DFT results

Q: What does PBEsol give for the GaMnGe (100) surface (P4/nmm) (5.9 Å film)?
A: The electron work function is 4.5 eV.

Q: What does LDA give for Sn2SiGeO8 (Pmmm)?
A: The hole conductivity effective mass (directional harmonic mean) is 1.667 m0.

Q: What does PBE+D3(BJ) give for a P_S center (site 6 of 8) in Mo₂WNbS₈ (P1) (1 in 16)?
A: The energy of substitution is 1.9 eV.

Task: estimate the PBE+D3 result for Cd₃ZnS₃Se (Amm2).
Answer: hole conductivity effective mass (directional harmonic mean) 0.266 m0 and maximum zone-centre vibrational frequency of the computational cell 298.3 cm^-1

Task: estimate the LDA result for the tetragonal indium monotelluride (101) surface (I4/mcm) (11.0 Å film) (remark: doubtful: it includes the strain energy of another functional's geometry).
Answer: E_surf 0.4 J/m²

Task: estimate the PBE+D3(BJ) result for the (100) face of rubidium germanium chloride (RbGeCl₃) (P2₁/m) (5.5 Å film).
Answer: electron affinity (EA) 2.2 eV

Task: estimate the PBEsol result for an isolated sheet of W₃MoS₄Te₄ (remark: doubtful).
Answer: ionization energy 5.7 eV

Task: estimate the HSE06 result for GaInAlPSb₂ (P2₁).
Answer: calculated largest gap near EF 0.915 eV and calculated energy of the lowest unoccupied state relative to the highest occupied state 0.915 eV

Task: estimate the PBEsol result for VNb₂Si₆ (C222) (remark: without LO-TO splitting).
Answer: ω_max(Γ) 424 cm^-1

Task: estimate the PBE result for a Bi_Se center in palladium diselenide (PdSe₂) (Pa3̄) (1 in 16).
Answer: unit cell dimension a 6.302 Å, average nearest-neighbor distance at the 4-coordinate dopant site 2.738 Å and volume change per atom 1.627 %

Q: What does r2SCAN give for Si₃GeO₈ (Cmmm)?
A: The unit cell dimension a is 5.972 Å, the unit-cell edge length b is 6.018 Å and the c is 5.454 Å.

Task: estimate the PBEsol result for the RuMo (112̄0) surface (P6̄m2) (9.6 Å film).
Answer: E_surf 3.0 J/m²

Task: estimate the HSE06@PBE result for the β-AlGaO₃ (100) surface (C2/m) (17.7 Å film).
Answer: ionization energy 8.2 eV

Q: What does PBE give for the (110) surface of B33 ZrNi (Cmcm) (9.3 Å film) (remark: doubtful: it includes the strain energy of another functional's geometry)?
A: The E_surf is 1.9 J/m².

Task: estimate the LAK result for the (11-20) surface of InGa4P5 (R3m) (5.9 Å film) (remark: doubtful: it includes the strain energy of another functional's geometry).
Answer: E_surf 0.9 J/m²

Q: What does PET-OMAD-S+D3(BJ) (machine-learned potential) give for arsenic triiodide (AsI₃) (R3̄)?
A: The bulk elastic modulus is 21 GPa.